Computed values

- bare Mo(110) surface, band of the rock of CH2 bonded to C and Ru (mixed with the rock of CH3 bonded to C; the lower in wavenumber of 2 such; one mode per cell) at the reacting site after the step Ru(dmbd)(CO)3 → Ru(dmbd)(CO)2* + CO* (dmbd = 2,3-dimethylbutadiene), cell covering 1.1 square nanometres: r2SCAN+rVV10 (remark: such values missed their lab check in r2SCAN+rVV10; the product may have lower forms) harm. freq. 995 cm⁻¹, harmonic wavenumber with deuterium substituted for hydrogen 764 cm⁻¹
- bare Rh(111) surface, band of the up-and-down vibration of H bonded to three Rh (one mode per cell) at the reacting site after the step N2H4 → NHNH2* + H* (N2H4 dissociates at a bond to H), cell covering 1.0 square nanometres: r2SCAN+rVV10 (remark: such values missed their lab check in r2SCAN+rVV10; the product may have lower forms) harm. freq. 1107 cm⁻¹, harmonic wavenumber with deuterium substituted for hydrogen 783 cm⁻¹
- α-quartz SiO2(0001) with a geminal silanol density of 9.7 nm⁻², band of the O-H stretch of weakly hydrogen-bonded OH bonded to Si (one mode per cell) at the reacting site after the step O-H* + HfCl4 → O-HfCl3* + HCl, cell covering 1.4 square nanometres: rev-vdW-DF2 (remark: such values missed their lab check in r2SCAN+rVV10; the product may have lower forms) harm. freq. 3609 cm⁻¹
- (0001)-oriented β-Si3N4 with 6.0 NH2 and 6.0 NH surface species per nm², band of the wag of NH2 bonded to Hf and N (mixed with the N-N stretch of NH2 bonded to Hf and N; one mode per cell) at the reacting site after the step N-HfCl3* + N2H4 → N-HfCl2(NHNH2)* + HCl (earlier: HfCl4 binds at N-H and loses Cl as HCl), cell covering 1.5 square nanometres: PBEsol (remark: such values missed their lab check in r2SCAN+rVV10; the product may have lower forms) harm. freq. 861 cm⁻¹
- aminated monoclinic HfO2(001) with 3.8 bridging NH2 and 3.8 bridging OH per square nanometre, band of the Mo-O stretch of O bonded to Hf and Mo (mixed with the wag of NH2 bonded to two Hf; one mode per cell) at the reacting site after the step N-H* + MoO2Cl2 → N-MoO2Cl* + HCl, cell covering 1.1 square nanometres: PBEsol (remark: such values missed their lab check in r2SCAN+rVV10; the product may have lower forms) harm. freq. 775 cm⁻¹
- otherwise H-covered Si(110), band of the rock of SiH3 bonded to Si (2 modes per cell) at the reacting site after the step Si2H6(g) → Si2H5* + H* (at two bonded surface atoms (bare Si and bare Ge)), 1.3 nm² cell: rev-vdW-DF2 (remark: the product may have lower forms) harmonic band position averaged over modes with intensities as weights 489 cm⁻¹
- amorphous InGaZnO4 surface with 6.9 OH groups per nm², band of the bend of OH bonded to Ga (the lower in wavenumber of 2 such; one mode per cell) at the reacting site before the step O-H* + AlMe3 → O-AlMe2* + CH4, cell covering 1.2 square nanometres: r2SCAN+rVV10 (remark: such values missed their lab check in r2SCAN+rVV10; one small patch, and a learned potential made the glass) harm. freq. 827 cm⁻¹
- hexagonal La2O3 (P-3m1), hydrogen interstitial defect neighboring strontium substituting for lanthanum, charge 0, C1 symmetry, local vibrational mode: the 3rd highest of 3, a bend or wag of H across its bond to O: r2SCAN (remark: may lie within the host's longitudinal optical band) harm. freq. 578 cm⁻¹
- fluorite CaF2, hydrogen interstitial defect neighboring lanthanum substituting for calcium, charge 0, C4v symmetry, local vibrational mode: the 2nd highest of 2, 2-fold degenerate: r2SCAN harm. freq. 968 cm⁻¹, harmonic frequency from the reduced set of displacements used to compare functionals 973 cm⁻¹, harmonic vibrational frequency of the deuterated defect (H → D) 703 cm⁻¹
- bare Ru(0001) surface, band of the C-C stretch of CH bonded to two C and Ru (mixed with the skeletal bend at Ru bonded to two C and 9 Ru; the 2nd highest in wavenumber of 3 such; one mode per cell) at the reacting site before the step C5H5* → C5H4* + H* (earlier: Cp is adsorbed alone), cell covering 1.0 square nanometres: PBEsol (remark: such values missed their lab check in r2SCAN+rVV10) harm. freq. 983 cm⁻¹
- wurtzite GaN (P6_3mc), beryllium interstitial defect neighboring cadmium substituting for gallium, charge +1, C1 but nearly Cs symmetry, local vibrational mode: the 2nd highest of 7: RPBE at r2SCAN's lattice harm. freq. 824 cm⁻¹
- zinc-blende ZnS (F-43m), Ag on Zn's site next to interstitial H, charge 0, C3v symmetry, local vibrational mode: the highest of 4, mainly a stretch of S-H: HSE06 at r2SCAN's lattice vibrational wavenumber in the harmonic approximation using a cell with 64 sites and a single k point 2504 cm⁻¹
- hydroxylated monoclinic ZrO2(-111), with 4.5 bridging OH per nm², band of the Hf-O stretch of OH bonded to Hf and Zr (mixed with the bend of OH bonded to Hf and Zr; Hf-O stretch of O bonded to Hf and two Zr; one mode per cell) at the reacting site after the step O-H* + HfCl4 → O-HfCl3* + HCl, 1.3 nm² cell: PBEsol (remark: such values missed their lab check in r2SCAN+rVV10; the product may have lower forms; less sure, as it couples to atoms that were held) harm. freq. 581 cm⁻¹
- bixbyite In2O3, native oxygen interstitial neighboring zirconium substituting for indium, charge -1, C1 symmetry, local vibrational mode: the 2nd highest of 5: RPBE at r2SCAN's lattice (remark: its lab check passed, but had no case like this) vibrational wavenumber in the harmonic approximation using a cell with 80 sites and a single k point 696 cm⁻¹
- hydroxylated alpha-Al2O3 (0001) carrying 15.3 × 10¹⁴ bridging OH/cm², band of the rock of CH3 bonded to N (mixed with the bend of OH bonded to two Al; antisymmetric N-C stretch of CH3 bonded to N; the 2nd highest in wavenumber of 3 such; 2 modes per cell) at the reacting site after the step O-H* + SiMe2(NMe2)2 → O-SiMe2(NMe2)* + HNMe2, cell covering 1.4 square nanometres: rev-vdW-DF2 (remark: such values missed their lab check in r2SCAN+rVV10; the product may have lower forms) harmonic band position averaged over modes with intensities as weights 1147 cm⁻¹
- α-quartz GeO2, phosphorus substituting for germanium, charge +1, C2 symmetry, local vibrational mode: the 3rd highest of 9: PBEsol at r2SCAN's lattice (remark: its lab check passed, but had no case like this) harm. freq. 1044 cm⁻¹
- MgO(111) with a bridging OH density of 13.1 nm⁻², band of the bend of OH bonded to three Mg (the 2nd highest in wavenumber of 4 such; one mode per cell) at the reacting site after the step O-H* + Hf(NMe2)4 → O-Hf(NMe2)3* + HNMe2, cell covering 0.9 square nanometres: rev-vdW-DF2 (remark: such values missed their lab check in r2SCAN+rVV10; the product may have lower forms) harm. freq. 853 cm⁻¹
- ordered Hf0.5Zr0.5O2 (Pc), tungsten substituting for hafnium neighboring carbon substituting for oxygen, polar orthorhombic phase, Hf and Zr in alternate (001) planes, charge -1, at a 3-fold site of O, C1 symmetry, local vibrational mode: the only one, mainly a stretch of W-C: HSE06 at r2SCAN's lattice (remark: its lab check passed, but had no case like this) harm. freq. 1062 cm⁻¹